DFT results

Compound  System  Functional  Remark  Result
borophosphosilicate glass with three B and two P to 14 Si (modelled as Si28B6P4O75)  reaction Si-O + CH3OH → Si-OCH3 + H-O of one molecule with one Si-O bond, at one 1.66 Å bond picked for a low transition state, with the attacked Si bonded to 4 O, and the leaving O to 1 P and 1 Si at an angle of 123° to the bond  transition-state theory on r2SCAN+rVV10  not checked against measurements; the glass is a bond-switching model; other bonds change too; rough, as the saddle's unstable mode wasn't resolved; a higher saddle may lie on the way; no tunnelling or back reaction  log₁₀(k_0/s⁻¹) at 25 °C, with the zero-point term absorbed into the prefactor k_0 12.3; decadic logarithm of the rate coefficient in s⁻¹ for a molecule in the site neighbouring the bond at 400 °C 7.3; log₁₀(k_0/s⁻¹) at 400 °C, with the zero-point term absorbed into the prefactor k_0 12.1; decadic logarithm of the rate coefficient in s⁻¹ for a molecule in the site neighbouring the bond at 900 °C 9.3; log₁₀(k_0/s⁻¹) at 900 °C, with the zero-point term absorbed into the prefactor k_0 12.1
borosilicate glass (Si30B8O72 model, Si:B = 15:4)  reaction B-O + HCl → B-Cl + H-O of one molecule with one B-O bond, at one 1.37 Å bond picked for a low transition state, with the attacked B bonded to 3 O, and the leaving O to 1 B and 1 Si at an angle of 130° to the bond  transition-state theory on r2SCAN+rVV10  not checked against measurements; the glass is a bond-switching model; the attacked bond doesn't fully break; no tunnelling or back reaction  log₁₀(k_0/s⁻¹) at 25 °C, with the zero-point term absorbed into the prefactor k_0 12.3; decadic logarithm of the rate coefficient in s⁻¹ for a molecule in the site neighbouring the bond at 400 °C 5.4; log10 of the rate in s⁻¹, normalized per bond, at the equilibrium gas loading for 1 bar and 400 °C 2.2; log₁₀(k_0/s⁻¹) at 400 °C, with the zero-point term absorbed into the prefactor k_0 12.0; decadic logarithm of the rate coefficient in s⁻¹ for a molecule in the site neighbouring the bond at 900 °C 8.1; log10 of the rate in s⁻¹, normalized per bond, at the equilibrium gas loading for 1 bar and 900 °C 3.8